First-principles data

- BaCeAg2Cl8 (space group P-1): r²SCAN+rVV10 nearest neighbours (Ag–Cl) 2.60 Å, nearest neighbours (Ce–Cl) 2.70 Å, nearest neighbours (Ba–Cl) 3.06 Å
- Pd2CuAl (space group P4/mmm, No. 123): r2SCAN nearest neighbours (Pd–Al) 2.60 Å, nearest neighbours (Pd–Cu) 2.62 Å